DFT results

formula, symmetry, method, remark, relative energy taking the Pm atomic ordering with 46% unlike-species pairs as zero [meV atom⁻¹]
ZnAl2SnN4, #8, AM05+U, doubtful: it includes the strain energy of another functional's geometry, -22.00